Simulation summary

Q: What does DFT-r2SCAN give for the (110) surface plane of ScAu2Al (Fm-3m) (6.9 Å thick layer)?
A: The work function is 4.1 eV.

Task: estimate the DFT-HSE06 result for a Pb-for-Rh substitution in RhFeNi2O6 (R3) (1/4 substitution) (remark: doubtful).
Answer: calculated widest gap near the Fermi level 0.954 eV, calculated gap between filled and empty levels 0.042 eV, net spin moment of the cell 13 μB and largest spin moment on one atom 4.129 μB

Task: estimate the DFT-HSE06 result for H substituting for O (1-fold site) in α-V2O5 (Pmmn) (1 in 20) (remark: doubtful: it includes the strain energy of another functional's geometry).
Answer: substitution energy 3.4 eV

Task: estimate the DFT-r2SCAN result for a neutral Pt vacancy (site 2 of 3) in La2Pt4ZnGa3 (P-4m2) (30 atoms per supercell).
Answer: mean outward shift of the defect site's first shell of neighbours -0.221 Å and largest shift of a host atom 0.255 Å

Q: What does DFT-r2SCAN give for MgZrSn (P4/nmm)?
A: The calculated band gap is 0.0 eV.

Task: estimate the DFT-PBEsol result for the (001) surface plane of Pt3Ag2 (I4/mmm) (10.1 Å thick layer).
Answer: surface energy 1.2 J/m2

Task: estimate the DFT-PBEsol result for the (11-20) surface of SrSn2As2 (R-3m) (8.4 Å film).
Answer: electron affinity 3.6 eV

Task: estimate the DFT-PBEsol result for the (100) surface plane of β-BiF3 (13.0 Å thick layer).
Answer: ionization energy 7.3 eV

Q: What does DFT-r2SCAN give for MgZn5Sc3As6 (R3)?
A: The density of states within about 0.4 eV of the Fermi level is 0.435 states/eV per atom and the energy of mixing from Mg2ScAs2 and Zn2ScAs2 in the P-3m1 structure is 0.320 meV/atom.

Q: What does DD-RSH-CAM give for a Ge-for-O substitution in HgO (P3221) (1/12 substitution)?
A: The calculated widest gap near the Fermi level is 1.624 eV and the calculated gap between filled and empty levels is 1.624 eV.
Measurements on undoped HgO (Pnma) find a band gap of 2.19 eV (photoconductivity).

Q: What does vdW-DF-cx give for Co substituting for Zn (12-fold site) in Hf3Zn3N (Fd-3m) (1 in 12) (remark: doubtful: it includes the strain energy of another functional's geometry)?
A: The substitution energy is -0.1 eV.

Q: What does DFT-PBEsol give for the (10-10) surface plane of IrCo2NiGa4 (R-3m) (3.6 Å thick layer)?
A: The density of states within about 0.2 eV of the Fermi level is 0.855 states/eV per atom, the spin polarisation near the Fermi level is -50.84 % and the largest spin moment on one atom is 1.262 μB.

Task: estimate the DFT-HSE06 result for a neutral Tl vacancy (site 2 of 2) in AuTlSb (Pna21) (24 atoms per supercell, pure elements as reference) (remark: doubtful: it includes the strain energy of another functional's geometry).
Answer: defect formation energy 0.6 eV

Task: estimate the DFT-PBEsol result for Sc4MnAl3 (P4/mmm).
Answer: density of states within about 0.4 eV of the Fermi level 0.696 states/eV per atom, spin polarisation near the Fermi level -34.27 % and largest spin moment on one atom 1.166 μB

Task: estimate the DFT-r2SCAN result for neutral N at an interstitial site in Ni6In2C (P4/mmm) (36 atoms per supercell) (remark: doubtful: the cell's symmetry or starting geometry may have kept it from a lower structure).
Answer: largest shift of a host atom 0.955 Å

Q: What does DFT-r2SCAN give for C substituting for N (site 2 of 7) in Al3B4N7 (R3m) (14.3% C)?
A: The lattice constant a is 2.834 Å, the lattice constant c is 49.16 Å, the mean distance from the doped site to its 4 nearest neighbours is 1.936 Å and the change in volume per atom is 3.726 %.

Q: What does DFT-PBEsol give for Zr2RhNi6 (C2/m)?
A: The lowest optical phonon at the zone centre (negative if imaginary) is 62.01 cm⁻¹.

Task: estimate the MS1 result for the (11-20) surface plane of HfZr2TiN4 (P3m1) (7.7 Å thick layer).
Answer: density of states within about 0.2 eV of the Fermi level 0.505 states/eV per atom

Task: estimate the PBEsol+SOC result for a F-for-O substitution (site 2 of 4) in ZrVO4 (C2/m) (12.5% F-doped).
Answer: net spin moment of the cell 2.999 μB, largest spin moment on one atom 1.790 μB and largest orbital moment on one atom, in size 0.075 μB

Q: What does HISS give for a Zn-for-Al substitution in Cs2Al2P2O9 (P-1) (1/4 substitution)?
A: The calculated widest gap near the Fermi level is 4.133 eV, the calculated gap between filled and empty levels is 2.991 eV, the net spin moment of the cell is 1 μB and the largest spin moment on one atom is 0.799 μB.

Task: estimate the DFT-PBEsol result for a Ge-for-In substitution (site 1 of 3) in beta-In2S3 (1/16 substitution) (remark: doubtful).
Answer: net spin moment of the cell 0.099 μB and largest spin moment on one atom 0.020 μB

Q: What does DFT-r2SCAN give for an Au-for-Ni substitution (site 3 of 3) in CoPt2Ni (Cm) (1/12 substitution)?
A: The density of states within about 0.4 eV of the Fermi level is 0.864 states/eV per atom, the spin polarisation near the Fermi level is -60.28 %, the net spin moment of the cell is 44.36 μB and the largest spin moment on one atom is 2.224 μB.

Task: estimate the DFT-r2SCAN result for Li substituting for Zn (site 2 of 3) in Ca2Pt3PdZn4 (P-4m2) (1 in 16).
Answer: density of states within about 0.4 eV of the Fermi level 0.290 states/eV per atom

Q: What does PBEsol+SOC give for the (110) surface plane of NbMnRuIr (F-43m) (4.4 Å thick layer)?
A: The calculated band gap is 0.0 eV.